Calculated properties

Crystal & Symmetry & System & Functional & Remark & Formation energy [eV] \\
\hline
Pb6S2Se3Te & P-3m1 & S_i^× defect, vs. pure elements, 36 atoms/cell & r2SCAN+SOC & doubtful: it includes the strain energy of another functional's geometry & 1.33 \\
NiCu2Al4 & I4/mmm & V_Cu^× defect, vs. pure elements, 28 atoms/cell & HSE06 & doubtful: it includes the strain energy of another functional's geometry & 0.42 \\
Ti2GaC & R-3m & V_Ga^× defect, vs. pure elements, 64 atoms/cell & PBEsol & - & 2.28 \\
ScCoCuSn & F-43m & neutral Co vacancy, 32-atom cell, from the pure elements & HSE06 & doubtful: it includes the strain energy of another functional's geometry & -0.78 \\